Computed values

Task: estimate the PBE result for SiGe (P3m1, #156).
Answer: hole effective mass (harmonic mean over directions) 0.107 m_0

Task: estimate the r2SCAN result for SrBiO3 (P21/c) (+4.5% biaxial strain in the (001) plane) (remark: doubtful).
Answer: hole effective mass (harmonic mean over directions) 0.952 m_0

Q: What does PBE+D3(BJ) give for CuBiSCl₂ (Cmcm, #63) ([100] axis strained uniaxially by +1%) (remark: doubtful)?
A: The hole effective mass (harmonic mean over directions) is 1.145 m_0.

Q: What does PBEsol give for CdZn₄S₅ (P3m1, #156) (biaxially strained by +2% in the (0001) plane)?
A: The hole effective mass (harmonic mean over directions) is 0.606 m_0, the strain-induced change in total energy is 6.076 meV per atom and the ⟨σ_∥⟩ (tension positive) is 2.546 GPa.

Q: What does r2SCAN give for LuAlZrO5 (Amm2) (at 6 GPa)?
A: The hole effective mass (harmonic mean over directions) is 1.856 m_0.

Task: estimate the PBE+D3(BJ) result for Mo₄S₅Se₃ (Cm, #8) (biaxially strained by -3.6% in the (100) plane).
Answer: hole effective mass (harmonic mean over directions) 1.101 m_0, strain-induced change in total energy 41.53 meV per atom and ⟨σ_∥⟩ (tension positive) -10.61 GPa

Task: estimate the PBE result for a sheet of HfZrSeS3O2 (+1% biaxial strain in its plane).
Answer: hole effective mass (harmonic mean over directions) 0.410 m_0, strain-induced change in total energy 1.591 meV per atom and average in-plane stress (tensile positive) 1.226 N/m

Task: estimate the LDA result for an atomically thin sheet of ZrTiSeS₃O₂ (in-plane ε_xx = ε_yy = +4%).
Answer: hole effective mass (harmonic mean over directions) 0.401 m_0

Task: estimate the LDA result for GaAlAs₂ (P3m1, #156).
Answer: hole effective mass (harmonic mean over directions) 0.165 m_0

Task: estimate the PBEsol+D3(BJ) result for monoclinic NaN₃ (under an applied pressure of 6 GPa).
Answer: hole effective mass (harmonic mean over directions) 2.296 m_0

Q: What does SCAN give for AsAl₂BN₄ (Cm, #8)?
A: The hole effective mass (harmonic mean over directions) is 1.021 m_0.

Task: estimate the PBEsol result for Lu2InGaO6 (P-3m1).
Answer: hole effective mass (harmonic mean over directions) 0.515 m_0